Computed values

We ran AM05 on Sn-site In (InSn) in TlSn2Br5 [#69] (1 in every 8 substituted) (remark: doubtful: it includes the strain energy of another functional's geometry) and found that its energy of substitution is 0.73 eV. When a neutral Mn vacancy (4-fold site) in BaSr2Mn2Si4O14 [C2] (46-atom cell) is calculated with HSE06 (remark: doubtful: the result may have an error that comes from the set-up or the analysis), the mean outward relaxation of the nearest neighbours around the defect is 0.141 Å. When the (110) TiTaNb2N4 surface [#99] (6.5 Å thin film) is calculated with PBEsol, the surface formation energy is 1.60 J/m^2. When neutral antisite Sr on the Mn sublattice (SrMn) in Sr2MnTe2F2 [#115] (simulation box of 28 atoms) is calculated with mBEEF, the calculated widest DOS gap near the Fermi level EF is 2.106 eV and the calculated energy gap between occupied and unoccupied states is 2.106 eV. When HfZr3Zn2In5 [Pm] is calculated with PET-OMat-S (machine-learned potential), the enthalpy of formation is -0.26 eV per atom. We ran LDA+U on Mn substituting for Cu in AgCu2PS4 [I-42m] (1 in 8) and found that its net magnetic moment of the simulation cell (spin only) is 4.073 μB and its maximum site-projected spin moment is 4.028 μB. We ran LDA on the (10-10) RhCoPt2 surface [#166] (7.8 Å thin film) and found that its total magnetic moment per atom is 0.57 μB per atom. When the (100) WRh3 surface [#59] (4.3 Å thin film) is calculated with SevenNet-l3i5 (machine-learned potential), the surface formation energy is 1.79 J/m^2. When Y3Pd2Sn3 [#189] is calculated with r²SCAN, the cell volume per atom is 23.6 Å3/atom. We ran HSE06 on InGaSe3 [#9] and found that its calculated widest DOS gap near the Fermi level EF is 1.795 eV and its calculated energy gap between occupied and unoccupied states is 1.795 eV. We ran r²SCAN on the (100) CuO surface [#87] (6.8 Å thin film) and found that its workfunction is 4.72 eV. As measured, CuO (C2/c) has a work function of 5.34 eV (photoemission). When Lu4Sc2IrO12 [P1] is calculated with HISS, the total magnetic moment per atom is 0.16 μB per atom. We ran PBEsol on Al-site Sn (SnAl) (site 2 of 3) in Ti2Cu3Al3 [#47] (1 in every 12 substituted) and found that its energy of substitution is -0.07 eV. We ran r2SCAN+rVV10 on Si-site Mg (MgSi) (site 3 of 7) in 21R-SiC (3.57% Mg doping) and found that its net magnetic moment of the simulation cell (spin only) is 2 μB and its maximum site-projected spin moment is 0.351 μB. We ran rMS-RPBEl on the (110) Ti2NbRh3 surface [#123] (6.2 Å thin film) and found that its DOS near EF (about ±0.2 eV) is 0.792 states/eV per atom. We ran HSE06 on Ti-site Cd (CdTi) in TiCoSi [#189] (1 in every 9 substituted) and found that its energy of substitution is 3.22 eV.